First-principles data

Formula; Symmetry; Method; Result
BeB2C2; Imm2, #44; DFT-HSE06; net moment 0.00 μB/atom
NaCoF3; R3c, #161; r²SCAN+U; net moment 0.00 μB/atom
MoPoCl2; C2/m, #12; r²SCAN+U+rVV10; net moment 0.00 μB/atom
Pb(PF6)2; P-4m2, #115; r²SCAN+rVV10; net moment 0.00 μB/atom
Ba2TiReO6; P4/mmm, #123; r²SCANh; "calculated least direct gap 2.16 eV; density 7.80 g/cm³"
RbBeF3; P2_12_12_1, #19; DFT-PBE; volume 17.5 Å³/atom
Bi2OCl2F2; C2/m; DFT-r2SCAN; net moment 0.00 μB/atom
KBaBi; Pnma, #62; DFT-HSE06; calculated band gap 0.89 eV
Cs4Sn5; I4, #79; r²SCAN+rVV10; "density 3.55 g/cm³; energy above competing phases 158 meV/atom; cohesive energy 2.52 eV/atom"
Mn4Co4N; P4/mmm, #123; DFT-r2SCAN; "density 7.76 g/cm³; cohesive energy 4.22 eV/atom; states at Fermi level 0.70 per eV per atom"
Sr2SeI2; P-3m1, #164; r²SCAN+rVV10; net moment 0.00 μB/atom
KMnTe2; I-4m2; r²SCAN+rVV10; "density 4.43 g/cm³; cohesive energy 3.07 eV/atom; states at Fermi level 0.374 per eV per atom"